Calculated properties

r2SCAN+rVV10 gives the etch step (*O)SiF3 + HCl(g) → *OH + SiClF3(g) (HCl breaking the last Si-O back bond; once the site has reacted with 1 HF) on a-SiO$_{2}$ with 4.1 OH/nm² (bonded neighbors of one Si in the initial state: F (1.56 Å), F (1.57 Å), F (1.57 Å), O (1.59 Å), lateral cell area 1.45 nm²) (remark: not checked against measurements; one patch of a glass that a learned potential made; one site of one small amorphous model; the surface is metastable, as it has a lower form) an energy of adsorption before the reaction step (negative if bound) of -0.36 eV, an energy of reaction between the separated reactants and the separated products of 0.45 eV, an energy of reaction at the most favorable site found, from isolated reactants to desorbed products of 0.40 eV, a reaction energy from the separated reactants to the adsorbed products, before desorption of 0.04 eV and a desorption energy of the gaseous reaction product of 0.41 eV.

rev-vdW-DF2//r2SCAN+rVV10 predicts that the ligand transfer F* + AlCl(CH3)2 → CH3* + AlFCl(CH3), which hands CH3 to a top Al atom (originally bonded to 3 O and 3 F) on fluorinated α-Al$_{2}$O$_{3}$(0001) with 15.3 F/nm² (1.37 nm^2 surface supercell) (remark: not checked against measurements) has an energy of adsorption before the reaction step (negative if bound) of -0.34 eV and a reaction energy ΔE = E(separated products) − E(separated reactants), lowest-energy surface structure found of 0.93 eV.

RPBE//r2SCAN+rVV10 predicts that the reaction SiH3(g) + H* → SiH4(g) (abstraction by a radical) at a surface Si atom on Si(001)-(2×1):H (periodic surface cell, 2.36 nm²) (remark: not checked against measurements) has an energy of adsorption before reaction, with negative values for bound states of 0.17 eV, an E(separated products) − E(separated reactants) of -0.53 eV, a reaction energy from separated reactants to adsorbed products, before desorption of -0.34 eV and an energy cost of desorbing the gaseous product from the surface of -0.18 eV.

rev-vdW-DF2//r2SCAN+rVV10 gives the etch step (*N)2SiF2 + H(g) → (*N)SiF2• + *NH (H• breaking the Si-N back bond, from the N side; once the site has reacted with 1 HF; the site also has a dative bond to *NH2) on β-Si3N4(0001) with 6.0 NH2 and 6.0 NH per nm² (1.50 nm² cell) (remark: not checked against measurements) an energy of adsorption before the reaction step (negative if bound) of -0.10 eV and a product energy relative to the isolated reactants, at the most favourable site found of -0.60 eV.

ωB97M-V//r2SCAN+rVV10 gives the ligand transfer F* + SiCl4 → Cl* + SiFCl3, which hands Cl to a top Zn atom (originally bonded to 4 F and 1 O; already with 1 Cl in place of as many F) on fluorinated w-ZnO(10$\bar{1}$0) (11.9 F/nm²) (1.34 nm^2 surface supercell) (remark: not checked against measurements; the surface is metastable, as it has a lower form) an energy of adsorption before the reaction step (negative if bound) of -0.55 eV, an energy of reaction between the separated reactants and the separated products of -0.96 eV, a reaction energy from the separated reactants to the adsorbed products, before desorption of -1.49 eV and a desorption energy of the gaseous reaction product of 0.52 eV.

HSE06-D3(BJ)//r2SCAN+rVV10 gives the reaction BH3(g) → BH2* + H* (dissociative adsorption; BH2 goes to the Si atom and H to the Ge atom) at the two atoms of one dimer (bare Si and bare Ge) on clean Si0.5Ge0.5(001)-2×1, strained to the lattice of Si (−2.0%) (2.36 nm² cell) (remark: not checked against measurements; one random arrangement of the alloy) an energy of adsorption before reaction, with negative values for bound states of -1.77 eV and a reaction energy from separated reactants to product of -1.74 eV.

rev-vdW-DF2//r2SCAN+rVV10 predicts that the reaction AsH3(g) → AsH2* + H* (dissociative adsorption; AsH2 goes to the Ga atom and H to the As atom) at two top atoms that surface each other across a trough (bare Ga and bare As) on clean (110) surface of GaAs (periodic surface cell, 1.35 nm²) (remark: not checked against measurements) has an energy of adsorption before reaction, with negative values for bound states of -0.50 eV and a reaction energy from separated reactants to product of -0.32 eV.

r2SCAN+rVV10 gives the reaction GaCl3(g) → GaCl2* + Cl* (dissociative adsorption; GaCl2 goes to the Ga atom and Cl to the N atom) at two bonded surface atoms (bare Ga and bare N) on clean (11$\bar{2}$0) surface of GaN (periodic surface cell, 1.14 nm²) (remark: not checked against measurements) an energy of adsorption before reaction, with negative values for bound states of -3.21 eV and an energy change from the separated reactants to the product, at the best site located of -1.33 eV.

r2SCAN+rVV10 predicts that the reaction GaH(g) + NH2* → NH(GaH2)* (insertion in a surface bond) at a surface In atom on H-precovered InN(0001), reaction site excepted (θ_H = 0.75 ML, neighbouring In site occupied by H, cell area 1.30 nm²) (remark: not checked against measurements; the surface rearranged as it relaxed) has an energy of adsorption before reaction, with negative values for bound states of -3.02 eV and a reaction energy from separated reactants to product of -1.86 eV.

HSE06-D3(BJ)//r2SCAN+rVV10 predicts that the reaction Ge2H6(g) → GeH3* + GeH3* (dissociative adsorption) at two bonded surface atoms (bare Ge and bare Ge) on otherwise H-terminated Ge(110) (periodic surface cell, 1.36 nm²) (remark: not checked against measurements) has an energy of adsorption before reaction, with negative values for bound states of -0.62 eV and an energy change from the separated reactants to the product, at the best site located of -2.25 eV.

HSE06-D3(BJ)//r2SCAN+rVV10 predicts that the reaction SiH2Cl2(g) → SiH2Cl* + Cl* (dissociative adsorption; SiH2Cl goes to the Sn atom and Cl to the Si atom) at the two atoms of one dimer (bare Si and bare Sn) on otherwise H-passivated Si(001)-2×1 surface (periodic surface cell, 2.36 nm²) (remark: not checked against measurements) has an energy of adsorption before reaction, with negative values for bound states of -0.54 eV and a reaction energy from separated reactants to product of -1.98 eV.

r2SCAN+rVV10 gives the reaction N-AlMe(OiPr)* + H → N-Al(OiPr)(CH2)* + H2 (hydrogen abstraction by a radical; following N-H* + AlMe2(OiPr) → N-AlMe(OiPr)* + CH4; the grafted Al is bonded to one N and one NH2 of the surface) on NH$_{2}$- and H-covered AlN(10$\bar{1}$0), each outermost Al bearing one NH$_{2}$ and each outermost N one H (periodic surface cell, 0.93 nm²) (remark: not checked against measurements) an energy of adsorption before reaction, with negative values for bound states of -0.29 eV, an E(separated products) − E(separated reactants) of -0.32 eV, a reaction energy from separated reactants to adsorbed products, before desorption of -0.37 eV and an energy cost of desorbing the gaseous product from the surface of 0.05 eV.

r2SCAN+rVV10 gives the reaction Si2H6(g) → SiH3* + SiH3* (dissociative adsorption) at the two atoms of one dimer (bare Si and bare Si) on Si(001)-(2×1) with H on the surrounding sites and one Sb atom in the nearest non-bonded equivalent top-layer site (H-free Sb, 2.36 nm² cell) (remark: not checked against measurements) an energy of adsorption before reaction, with negative values for bound states of -0.49 eV and a reaction energy from separated reactants to product of -2.70 eV.

r2SCAN+rVV10 predicts that the etch step HBr(g) → Br (on 1 Hf) + H (on 1 O) (HBr splitting its H-Br bond, starting over Hf and O) on hydroxylated monoclinic HfO2(-111), with 2.3 terminal OH and 2.3 bridging OH per nm² (1.31 nm² cell) (remark: not checked against measurements) has an energy of adsorption before the reaction step (negative if bound) of -0.62 eV and a reaction energy relative to the separated reactants of -1.74 eV.

RPBE//r2SCAN+rVV10 predicts that the ligand transfer F* + AlCl3 → Cl* + AlFCl2, which hands Cl to a top Ga atom (originally bonded to 3 F and 2 O) on fluorinated beta-Ga$_{2}$O$_{3}$(010), 11.6 F/nm² (1.37 nm^2 surface supercell) (remark: not checked against measurements; the surface is metastable, as it has a lower form) has an energy of adsorption before the reaction step (negative if bound) of -1.06 eV, an energy of reaction between the separated reactants and the separated products of -0.43 eV, a reaction energy from the separated reactants to the adsorbed products, before desorption of -0.69 eV and a desorption energy of the gaseous reaction product of 0.26 eV.

HSE06-D3(BJ)//r2SCAN+rVV10 gives the reaction AsH3(g) → AsH2* + H* (dissociative adsorption; AsH2 goes to the Si atom and H to the C atom) at the two atoms of one dimer (bare Si and bare C) on clean Si(001)-2×1 (2.36 nm² cell) (remark: not checked against measurements) an energy of adsorption before reaction, with negative values for bound states of -0.93 eV and a reaction energy from separated reactants to product of -2.79 eV.